{"formula": "amorphous In-Ga-Zn oxide (In:Ga:Zn = 2:1:3)", "case": "O atom (bonded to 2 In, 1 Ga and 1 Zn; 3.85 Å from the defect) at an O vacancy (charge +2; the missing O was bonded to 2 Ga and 1 Zn; nearest metals Ga at 1.4 Å, Zn at 2.2 Å, Ga at 2.5 Å, Zn at 2.7 Å and Zn at 2.8 Å)", "xc": "LAK on r2SCAN geometries", "remark": "such values missed their lab check; a learned potential made the glass; includes a lasting rearrangement of the glass", "C_Q(¹⁷O) [MHz]": -2.58}
{"formula": "BH₂(ads) on Mo(321) with an initial acetylacetonate coverage of 1.8 per nm²", "case": "1.67 nm² cell, acac: acetylacetonate", "xc": "rev-vdW-DF2", "remark": "the layer has a lower arrangement that the search missed", "Bader charge on the adsorbate (net) [e]": -0.80, "adsorption-induced work function change [eV]": 0.00, "upper end of the adsorbate's harmonic vibrational spectrum [cm⁻¹]": 1849}
{"formula": "a shorted capacitor of monoclinic (P21/c) ZrO2 (001) between Ni(001) electrodes", "case": "8 cation planes thick, clamped to the polar phase's lattice, twofold axis a along the polar phase's long axis, fcc Ni strained to fit the film, abrupt single-domain model", "xc": "HSE06 band edges on the r2SCAN+rVV10 line-up", "remark": "this method missed its lab check", "electron barrier height averaged over both interfaces [eV]": 1.48, "two-interface average hole barrier Φ_h [eV]": 3.81}
{"formula": "SiON wet-etch step in which H₂F₃⁻ cleaves the Si-O bond of the model cluster Si(NH₂)₂(OH)-OSiH₃ in water", "case": "3 further explicit waters, etchant at 1 mol/L, associative path", "xc": "ωB97M-V/C-PCM//B3LYP-D4", "remark": "this method missed its lab check", "G_rel of the reactant complex (RC) at 25 °C, with the infinitely separated reactants set to zero [kJ mol⁻¹]": 13.9, "ΔG of TS1 for Si-F bond formation at 25 °C with respect to the separate reactants [kJ mol⁻¹]": 46.1, "Gibbs free energy of the first intermediate (adduct) relative to the separated reactants at 25 °C [kJ mol⁻¹]": -31.6, "ΔG‡(TS2, H transfer) measured from the separated reactants at 25 °C [kJ mol⁻¹]": 0.1, "G(INT2, adduct) − G(separated reactants) at 25 °C [kJ mol⁻¹]": -20.2, "TS3 free energy referenced to the free reactants (Si-F bond making, 25 °C) [kJ mol⁻¹]": -2.9}
{"formula": "bare β-Ga2O3(010)", "case": "Cl atom (bonded to Hf, and to Ga of the surface) of intact adsorbed HfCl4, coverage 0.73 per nm²", "xc": "r2SCAN+rVV10", "remark": "the surface is metastable, as it has a lower form; at best metastable, as a reacted form is lower; a bond of the surface opens", "Cl–Hf bond length [Å]": 2.68, "Cl(adsorbate)-Ga(surface) bond distance [Å]": 2.27, "vertical offset Δz from the highest non-H atom of the pre-adsorption surface [Å]": 2.1}
{"formula": "Si(100)-(2×1) with the dangling bond of each dimer atom saturated by H", "case": "band of the bend of CH bonded to two C and Hf (mixed with the C-C stretch of CH bonded to two C and Hf; the highest in wavenumber of 6 such; one mode per cell) at the reacting site after the step Si-H* + Hf(MeCp)2Me(OMe) → Si-Hf(MeCp)2(OMe)* + CH4, 1.2 nm² cell", "xc": "r2SCAN+rVV10", "remark": "the product may have lower forms", "assigned motion's contribution to the vibrational band [%]": 48}
{"formula": "O₂_ads → 2 O_ads on Ir(211) (preadsorbed Cp, 1.6 nm⁻²)", "case": "1.82 nm² cell", "xc": "harmonic transition-state theory on rev-vdW-DF2", "remark": "this method missed its lab check on clean surfaces' barriers; any barrier to entering the layer is left out", "base-10 logarithm of the reaction probability per incident gas molecule at 300 °C, if not blocked by the layer": 0.0}
{"formula": "N_O defect in a-Ga-Zn-O (Ga/Zn = 1/1)", "case": "mean over sites", "xc": "DD-PBE0", "remark": "a learned potential made the glass; not checked against measurements, and a related check on crystals missed; a single hole may be bound too weakly", "E_c − ε(+/0) [eV]": 2.18, "E_c − ε(0/−) [eV]": 1.74, "ε(+/0) − E_v [eV]": 2.03, "ε(0/−) − E_v [eV]": 2.47}
{"formula": "4H-SiC", "sg": "P63mc", "case": "La on C's site, 4H polytype, hexagonal (h) C site, charge +2, 1 unpaired electron, La relaxed off the site, no free-carrier scattering, 1e20 defects/cm³, averaged over directions", "xc": "r2SCAN + T-matrix and Boltzmann transport", "remark": "this method missed its lab check on dopants that give free carriers; the defect's scattering is probably a little low; leaves out scattering by the defect's spin or reorientation", "phonon thermal conductivity at 200 K [W/m·K]": 164, "phonon thermal conductivity at 400 K [W/m·K]": 92.6, "phonon thermal conductivity at 600 K [W/m·K]": 69.6}
{"formula": "SnSSe-on-GaSe heterobilayer in the AbbA BcA stacking, SnSSe planes Se-Sn-S bottom to top", "case": "sites lettered from the bottom, anions in capitals, strained to a common lattice", "xc": "HSE06 on r2SCAN+rVV10 geometries", "remark": "not checked against measurements", "valence-band maximum (VBM) energy referenced to the upper vacuum level, at a fraction 0.21 of the path from Γ to K [eV]": -6.576, "layer-projected weight of the valence band maximum (VBM) on layer 1 from the bottom [%]": 89, "layer-projected weight of the valence band maximum (VBM) on layer 2 from the bottom [%]": 11, "CB edge position (M point) vs. top vacuum level [eV]": -5.206, "wavefunction weight on layer 1 from the bottom at the conduction band edge E_c [%]": 3, "wavefunction weight on layer 2 from the bottom at the conduction band edge E_c [%]": 97}
{"formula": "single W adatom on the Cu(111) surface whose outermost layer is one-quarter Ti", "xc": "PBEsol", "remark": "the same calculation in r2SCAN+rVV10 missed its lab check on metal adatoms; the adatom is metastable, as it's lower once it enters or rearranges the surface; the added element's arrangement is assumed", "adsorption energy relative to the free atom (negative = bound) [eV]": -4.634}
{"formula": "amorphous phase of In-Ga-Zn-O with 1:1:4 cation stoichiometry", "case": "O atom (neighbours Zn at 1.96 Å (which has 4 O), Zn at 2.00 Å (4 O), In at 2.13 Å (5 O), In at 2.19 Å (5 O)), defect-free, quenched sample 5, 1 eV broadening, energy scale calibrated to ZnO's measured peak", "xc": "r2SCAN with half a core hole", "remark": "not checked against measurements; a learned potential made the glass", "cross section at the 1st of 3 maxima in the O K-edge NEXAFS spectrum [Mb]": 0.88, "oxygen K-edge photoabsorption cross section at peak 2 of 3 [Mb]": 1.02, "oxygen K-edge X-ray absorption cross section at peak 3 of 3 [Mb]": 0.39}
{"formula": "monoclinic zirconia", "sg": "No. 14", "case": "N(O)-La(Zr) associate, charge +1, spin 1/2, on the O site with 3 Zr at a mean 2.09 Å, about C1 symmetry, nucleus: O with 3 Zr at 2.08 to 2.17 Å, 2.62 Å from the atom with the most spin", "xc": "DD-PBE0 on HSE06 geometries", "isotropic hyperfine interaction with the oxygen-17 nucleus [MHz]": -4.89, "axial component of the ¹⁷O hyperfine tensor, (A∥ − A_iso)/2 [MHz]": -5.05, "e²qQ/h for ¹⁷O [MHz]": 0.64, "integrated spin magnetization in the atom's Voronoi volume [electrons]": 0.031}
{"formula": "Mo(110)/a-Al₂O₃/Mo(110) stack with 6.2 extra O atoms per nm²", "case": "Mo atom (bonded to 1 O at 2.07 Å and 8 Mo at 2.58 to 3.23 Å; 2.5 Å from the defect's centre; in the electrode's outer plane) at an O vacancy (1.2 Å outside the electrode's outer plane) in a stack", "xc": "PBEsol ΔSCF on r2SCAN geometries", "remark": "atoms' shifts narrowly missed their lab check; one small model of the interface; the stack has a lower, rebuilt form", "Mo 3d BE shift vs. the same atom without the defect [eV]": -0.28, "Mo 3d ΔBE, initial-state part (with defect minus without, same atom) [eV]": -0.34, "final-state contribution to the Mo 3d core-level shift relative to the same atom without the defect [eV]": 0.06}
{"formula": "amorphous phase of In-Ga-Zn-O with 3:2:1 cation stoichiometry", "case": "O atom (neighbours In at 2.15 Å (which has 6 O), In at 2.19 Å (6 O), In at 2.24 Å (6 O), In at 2.56 Å (6 O)), defect-free, quenched sample 3, 1 eV broadening, energy scale calibrated to ZnO's measured peak", "xc": "r2SCAN with a full core hole", "remark": "such values missed their lab check; a learned potential made the glass", "O K-edge XANES onset energy at σ = 0.25 Mb [eV]": 531.16, "center of mass of the O K-edge XAS spectrum between 528 and 548 eV [eV]": 538.04, "O K-edge XANES peak energy (peak 1 of 2) [eV]": 532.9, "hν at the 2nd of 2 O K-edge absorption maxima [eV]": 537.9}
{"formula": "monolayer GaInTe₃ in the α-In₂Se₃ structure with atomic sequence Te–Ga–Te–In–Te from bottom to top", "case": "the polar form is the one with its fourfold metal below, in the reversed form with its fourfold metal above, on the polar form's lattice", "xc": "r2SCAN+rVV10", "remark": "not checked against measurements; the reversed form is unstable", "ΔV (vacuum above minus vacuum below) [V]": 0.811}